First-principles data

Within r2SCAN, LiMgPt2Sb2 (I-42d, tetragonal) is found to have a width of the photon-energy range with indefinite permittivity of 0.00 eV, a CIELAB chroma of 56, a L* of 84, an a* (+ red, − green) of 2, a b* component in CIE L*a*b* color space of 56 and a lowest principal plasma energy of 6.22 eV.
Within r2SCAN, LiPtSr (Pnma, orthorhombic) is found to have a width of the photon-energy range with indefinite permittivity of 0.00 eV, a CIELAB chroma of 10, a L* of 68, an a* (+ red, − green) of -6, a b* component in CIE L*a*b* color space of -8 and a lowest principal plasma energy of 2.84 eV.
Pd5Ti (Cmmm, orthorhombic) was studied in r2SCAN, where its width of the photon-energy range with indefinite permittivity equals 0.00 eV, its CIELAB chroma equals 1, its L* equals 85, its a* (+ red, − green) equals 0.00, its b* component in CIE L*a*b* color space equals 1 and its lowest principal plasma energy equals 3.74 eV.
PbPo6Te2 (R-3, rhombohedral) was studied in r2SCAN, where its width of the photon-energy range with indefinite permittivity equals 0.00 eV, its CIELAB chroma equals 0.00, its L* equals 97, its a* (+ red, − green) equals 0.00, its b* component in CIE L*a*b* color space equals 0.00 and its lowest principal plasma energy equals 6.38 eV.